DFT results

NiSi (space group Pnma), Ag on Si's site, rich limits set by the pure elements or spontaneous vacancies, ignoring other compounds / optB86b-vdW on r²SCAN geometries (remark: not checked against measurements) / dissolution energy of Ag from bulk Ag (Ni-rich): 0.70 eV / dissolution energy of Ag from bulk Ag (Si-rich): 1.68 eV
In$_{4}$AsP$_{3}$ (space group P-43m, #215), Sn$_\text{P}$ center, ordered phase of the alloy / DD-RSH-CAM (remark: this method missed its lab check) / most positive thermodynamically stable charge state: 1 e / lowest stable net charge: -1 e
zinc- and vanadium-codoped wurtzite AlN, with 8.33% and 4.17% of cation sites occupied, respectively, zero stress, single Al$_{42}$Zn$_{4}$V$_{2}$N$_{48}$ SQS, monodomain state / r²SCAN (remark: the same calculation in r2SCAN+rVV10 missed its lab check) / piezoelectric modulus d$_{33}$: 5.0 pm/V / piezoelectric modulus d$_{31}$: -2.1 pm/V / piezoelectric modulus d$_{15}$: -2.4 pm/V / piezoelectric strain coefficient d33,f of a laterally clamped film, along c: 3.80 pm/V
COOH adsorbed on Mo(110) with an Cl precoverage of 8.9 nm⁻², slab cell with a surface area of 1.12 nm² / rev-vdW-DF2 (remark: the layer rearranges into a higher form than its reference, and a lower one may exist) / sum of net atomic Bader charges over the adsorbate: -0.73 e / work-function difference between the surface with and without the adsorbate: 0.00 eV / harmonic ν$_{max}$ of the adsorbate: 3530 cm^-1
a-InZnO (In:Zn = 1:1), In atom (bonded to 6 O at 2.17 to 2.28 Å), quenched, defect-free, sample ID 2 / r²SCAN with semicore states (remark: such values missed their lab check, which had only other elements; a learned potential made the glass) / C_Q(¹¹⁵In): -166 MHz
amorphous Ga-Zn oxide (Ga:Zn = 1:2), Zn atom (bonded to 4 O at 1.92 to 2.06 Å), defect-free, quenched sample 2 / r²SCAN (remark: such values missed their lab check; a learned potential made the glass; the sign means little, as η is near 1) / nuclear quadrupole coupling constant C_Q of ⁶⁷Zn: 22.1 MHz / EFG tensor asymmetry: 0.96
a-Si$_{3}$N$_{4}$ with 4.3 NH$_{2}$/nm² and 4.3 NH/nm², Mo(CO)6 adsorbed on a full inhibitor layer of 2,2,6,6-tetramethyl-3,5-heptanedione (enol) (bound by Hthd + NH2* → C11H19O2* + NH3; 1.7 per nm²), less one molecule per cell,, at a gas pressure of 10 Pa, in a 1.16 nm² simulation cell / transition-state theory on ωB97M-V//r²SCAN+rVV10 (remark: not checked against measurements; one patch of a glass that a learned potential made; the reference layer relaxed to a lower form; the slab has a lower form; with estimated vibrations) / log10(θ) at adsorption-desorption equilibrium for the intact molecule, 250 °C, reactions ignored: -6.2
amorphous InGaZnO$_{4}$ with a low mass density of 5.24 g cm⁻³, O atom (bonded to 1 In and 3 Zn; 3.53 Å from the defect) at an O vacancy (charge 0; the missing O was bonded to 2 In and 2 Zn; nearest metals In at 1.8 Å, In at 2.2 Å, Zn at 2.5 Å and Zn at 2.6 Å) / HSE06 on r²SCAN geometries (remark: such values missed their lab check; a learned potential made the glass; the sign means little, as η is near 1) / oxygen-17 quadrupolar coupling C_Q: 3.34 MHz
NH$_{3}$(ads) → NH$_{2}$(ads) + H(ads) on the Ru(0001) surface / harmonic transition-state theory on RPBE//rev-vdW-DF2 / base-10 logarithm of the forward reaction rate constant in s⁻¹ at 200 °C: -0.6 / base-10 logarithm of the forward reaction rate constant in s⁻¹ at 300 °C: 1.7 / base-10 logarithm of the forward reaction rate constant in s⁻¹ at 400 °C: 3.2 / 300 °C reverse rate constant per site at unit coverages, log10(k/s⁻¹): 1.4 / common logarithm of the reaction probability per molecule striking the surface from the gas at 300 °C: -8.8
gas-phase dissociation Zr(NH2)2(NMe2)2⁻ → Zr(NH2)2(NMe2)⁻ + NMe2 / ωB97M-V//ωB97X-D3(BJ) (remark: not checked against measurements; more diffuse functions might bind the anion more; the ion is at best metastable) / E$_{diss}$ at 0 K: 3.12 eV
h-BN-like AlN with 8.33% Yb substitution on the cation sublattice, layers constrained to be planar, zero external stress, random alloy modelled by one Al$_{44}$Yb$_{4}$N$_{48}$ SQS / LDA (remark: not checked against measurements) / a-axis length: 3.328 angstrom / cell length c: 4.181 angstrom
single NO molecule on a free-standing h-BN monolayer with a pore formed by removing one six-membered ring and passivating each of the 6 edge atoms with one H, noncovalently adsorbed / r²SCAN+rVV10 (remark: the molecule can also react with the sheet) / N-O bond length in the molecule: 1.158 Å / displacement of the most displaced sheet atom: 0.44 angstrom / total magnetization: 1 Bohr magnetons
bixbyite In2O3 (space group Ia-3), Li migration by the interstitial mechanism, path: the lowest for long-range travel, charge +1 / PBEsol (remark: not checked against measurements) / migration energy: 0.43 eV / migration volume (positive if pressure raises the barrier): -0.4 Å^3 / minimum ∂E$_{m}$/∂ε$_{biax}$ over orientations, (001) plane, tensile strain positive: -3 meV/% / dE_m/dε for in-plane biaxial strain, (001) plane (ε > 0 in tension, max. over orientations): 11 meV/% / minimum strain derivative of the migration barrier over orientations, uniaxial stress along [110] (tensile strain positive): -33 meV/% / max. dE_m/dε over orientations (uniaxial stress ∥ [110], tensile ε > 0): 40 meV/%
the gas-phase reaction MgCl(hmds) → MgCl + hmds, hmds: bis(trimethylsilyl)amido / a collision-limit estimate on r²SCAN-D4//PBE0-D3(BJ) (remark: not checked against measurements) / upper bound on log10(k∞/s⁻¹) at 200 °C: -22.5 / upper bound on log10(k∞/s⁻¹) at 300 °C: -15.3 / upper bound on log10(k∞/s⁻¹) at 400 °C: -10.3
3C-SiC (space group F-43m), Cu on Si's site, in its lowest form at each charge / r²SCAN (remark: the spin is unsure; not checked against measurements) / acceptor ionization energy (0/-): 1.10 eV / pressure coefficient of the (0/-1) transition level relative to the valence band maximum: 3 meV/GPa / pressure coefficient of the (0/-1) transition level relative to the conduction band, as depth below the CBM: -6 meV/GPa
a-InGaO (In:Ga = 2:1), O atom (bonded to 4 In at 2.08 to 2.32 Å), quenched, defect-free, sample ID 2 / HSE06 on r²SCAN geometries (remark: such values missed their lab check; a learned potential made the glass) / oxygen-17 quadrupolar coupling C_Q: -2.30 MHz
Cr–Nb pair (neutral atoms, isolated), lowest-lying state found, measured from the free-atom dissociation limit / scalar-relativistic Hartree-Fock (remark: not checked against measurements) / interatomic potential at 2 Å: 2.544 eV
amorphous Ta$_{2}$O$_{5}$ with 4.7×10¹⁴ OH/cm², reaction [C4H9O3P]H* + Hf(NMe2)4 → [C4H9O3P]Hf(NMe2)3* + HNMe2 (Hf(NMe2)4 = tetrakis(dimethylamido)hafnium) at a full inhibitor layer of butylphosphonic acid (bound by BuPO3H2 + OH* → PC4H10O3* + H2O; 4.7 per nm²), at a gas pressure of 10 Pa, in a 1.27 nm² simulation cell / transition-state theory on optB88-vdW//r²SCAN+rVV10 (remark: not checked against measurements; an unconfirmed saddle; one patch of a glass that a learned potential made; the separated products may be too high; the slab has a lower form; with estimated vibrations) / log10 of net reaction events per site per second at 150 °C, disregarding competing reactions: -7.0 / log10 of net reaction events per site per second at 250 °C, disregarding competing reactions: -6.4 / log10 of net reaction events per site per second at 350 °C, disregarding competing reactions: -6.0
A-type La$_{2}$O$_{3}$, Er$_\text{La}$ center / r²SCAN / number of unpaired electrons outside 4f shells in charge state +2: 0.0 / number of unpaired electrons outside 4f shells in charge state 0: 0.0 / number of unpaired electrons outside 4f shells in charge state -1: 1
bare Cu(111), F atom (bonded to 3 Cu of the surface) of reacted ClF (split into F (on Cu) and Cl (on Cu)), coverage 1.14 per nm² / PBEsol ΔSCF on r²SCAN+rVV10 geometries (remark: its lab check passed, but had no case like this; other products may be lower) / fluorine 1s electron binding energy below the Fermi level after calibration against a single experimental peak: 683.19 eV
Rh(CO)$_{4}$* → Rh(CO)$_{3}$* + CO* on Rh(111) precovered with 4.0 O atoms/nm², slab cell with a surface area of 1.01 nm² / optB88-vdW//rev-vdW-DF2 (remark: the same calculation in rev-vdW-DF2 missed its lab check on clean surfaces' barriers; a ligand is bound by another atom than usual; the layer rearranges into a higher form than its reference, and a lower one may exist; the search may have missed a lower arrangement of the layer) / activation energy from the adsorbed reactant: 0.10 eV
single Mn atom adsorbed on monolayer MoS$_{2}$ / transition-state theory on rev-vdW-DF2 with r²SCAN+rVV10's prefactor (remark: the same calculation in r2SCAN+rVV10 missed its lab check on barriers; assumes that the spin changes freely along the path; functionals disagree on its spin) / hop frequency per pathway in the easiest direction at 25 °C: 95000 s⁻¹ / hop frequency per pathway in the easiest direction at 100 °C: 3.3e+06 s⁻¹ / hop frequency per pathway in the easiest direction at 250 °C: 1.9e+08 s⁻¹ / hop frequency per pathway in the easiest direction at 400 °C: 1.7e+09 s⁻¹
m-ZrO$_{2}$, V$_\text{O}$–Mg$_\text{Zr}$, ground-state configuration in each charge state / r²SCAN (remark: not checked against measurements) / V$_{rel}$ (q = -2, E$_{F}$ = VBM): 0.5 Å^3 / ΔV$_{rel}$ (q = -2, E$_{F}$ = E$_{C}$): 0.2 Å^3 / dΔE_f/dε for (001) in-plane biaxial strain (positive in tension), q = -2, ε$_{F}$ = 0 at the VBM: -69 meV/% / linear coefficient of E$_{f}$(ε) for uniaxial stress in the [100] direction, ε > 0 in tension, charge state -2, ε$_{F}$ at the VBM: -81 meV/%
amorphous SiO$_{2}$ with 4.1 Si-CH$_{3}$ groups/nm², reaction MoCl5 → MoCl4(CH3)* + Cl* (in which the surface's Si-C bond parts, with what it took from the surface in brackets), at a gas pressure of 10 Pa, in a 1.45 nm² simulation cell / transition-state theory on HSE06-D3(BJ)//r²SCAN+rVV10 (remark: r2SCAN+rVV10 missed its lab check on sticking probabilities; may include the release of crowding strain; one patch of a glass that a learned potential made; the slab may have a lower form) / log10 of net reaction events per site per second at 150 °C, disregarding competing reactions: -19.1 / log10 of net reaction events per site per second at 250 °C, disregarding competing reactions: -15.7 / log10 of net reaction events per site per second at 350 °C, disregarding competing reactions: -13.4 / log10 of net reaction events per site per second at 450 °C, disregarding competing reactions: -11.7
H2S adsorbed on fluorinated rutile TiO2(110), with 5.2 terminal F and 5.2 bridging F per nm², coverage 0.87 per nm², intact / RPBE-D3//r²SCAN+rVV10 (remark: not checked against measurements; the gap nearly closes, so it's sensitive to the cell and method; depends on the slab's thickness; the surface is metastable, as it has a lower form) / adsorption energy, defined as E(adsorbate/surface) − E(surface) − E(free adsorbate): -0.23 eV
bare (100) face of TiN, reaction [C4H7O]* + Ru(EtCp)(dmpd) → dmpd* + [C4H7O]Ru(EtCp)* (Ru(EtCp)(dmpd) = (2,4-dimethylpentadienyl)(ethylcyclopentadienyl)ruthenium) at a full inhibitor layer of butanal (bound by butanal → C4H7O* + ½ H2; 5.6 per nm²), less one molecule per cell,, at a gas pressure of 10 Pa, in a 1.78 nm² simulation cell / transition-state theory on optB88-vdW//r²SCAN+rVV10 (remark: not checked against measurements; a structure isn't fully relaxed; from a constrained structure, not a true saddle; the final products' energy is unknown; with estimated vibrations) / log10 of net reaction events per site per second at 150 °C, disregarding competing reactions: -48.6 / log10 of net reaction events per site per second at 250 °C, disregarding competing reactions: -39.6 / log10 of net reaction events per site per second at 350 °C, disregarding competing reactions: -33.5
CF$_{2}$Br⁻ formation by electron attachment to gas-phase CF$_{3}$Br with loss of a neutral fluorine atom / PBE0-D3(BJ)//ωB97X-D3(BJ) (remark: not checked against measurements) / thermodynamic threshold energy at 0 K: 3.00 eV
amorphous SiOCN with 11% H (modelled as Si40O40N18C10H14), reaction Si-O + NH3 → Si-NH2 + H-O of one molecule with one Si-O bond, lowest found in a search over such bonds / PBE0-D3(BJ) on r²SCAN+rVV10 geometries (remark: barely checked against measurements; the glass is a bond-switching model; probably about 0.2 eV too low, to judge by coupled cluster on molecules) / E$_{TS}$ (vs. free gas + empty glass): 0.33 eV
TaSi$_{2}$ (space group P6$_{2}$22, #180), chemical (antisite) disorder, LRO parameter 0.90, ordered = 1, random = 0 / PBEsol / density: 9.06 g/cm3 / volumetric strain with respect to the ideal crystal with an equal number of sites (error bar of at least 0.5 percentage points): 1.2 %
the gas-phase dissociative electron attachment e⁻ + IrMeCl3 → IrMeCl2⁻ + Cl / r²SCAN-D4//ωB97X-D3(BJ) (remark: not checked against measurements) / thermodynamic threshold energy at 0 K: 0.04 eV
c-Si, Cd$_\text{i}$ center, charge +1, spin 1/2, about Td symmetry, nucleus: Si with 4 Si at 2.34 to 2.47 Å and 1 Cd at 2.54 Å, 2.54 Å from the atom with the most spin, mean of 4 alike / DD-PBE0 on HSE06 geometries (remark: this charge is never the stable one; probably depends on the cell's size) / Voronoi spin population of the atom: 0.024 electrons
amorphous Al$_{2}$O$_{3}$ with 7.2×10¹⁴ OH/cm², Mo(CO)6 adsorbed on a full inhibitor layer of 1-octanethiol (bound by OctSH + OH* → C8H17S* + H2O; 4.5 per nm²), less one molecule per cell,, in-plane cell area 1.11 nm² / transition-state theory on ωB97M-V//r²SCAN+rVV10 (remark: not checked against measurements; one patch of a glass that a learned potential made; the slab has a lower form; with estimated vibrations) / Arrhenius activation energy of molecular desorption at 250 °C: 0.36 eV / log10 of the molecular desorption rate constant in s⁻¹ at 150 °C: 12.1 / log10 of the molecular desorption rate constant in s⁻¹ at 250 °C: 12.9